Formula	Space group	System	Theory	Remark	Surface energy [J/m²]
MnCu4In(10-11) surface	P6_3mc, No. 186	-	r²SCAN	-	1.53
Mg7Ta16VO48	Fmmm	(113) surface	r²SCAN	-	1.58
Y16Rh15In(210) surface	Fm-3m, No. 225	-	r²SCAN	-	1.41
SrHg2(11-22) surface	P6/mmm, No. 191	-	r2SCAN+rVV10	perhaps lowered by a distortion	0.72
CdZnGe2As4(103) surface	I-4, No. 82	-	r²SCAN	-	0.69
Hf6CoBi2(11-21) surface	P-62m, No. 189	without spin polarization	r²SCAN	-	1.55
Y16Mo15O48Te(01-1) surface	P-1, No. 2	-	r2SCAN+U	-	1.45
Li4Pd3Ga(10-10) surface	R-3m, No. 166	-	r²SCAN	-	1.08
Th6Mn23-type Zr6Fe23(311) surface	-	-	r²SCAN	-	2.48
Hf3CN2(010) surface	Immm, No. 71	-	r²SCAN	-	1.79
Bi4Se3S3	Pmc21	(010) surface	r2SCAN+D4	-	0.44
NaTl-type LiIn(311) surface	-	-	r²SCAN	-	0.70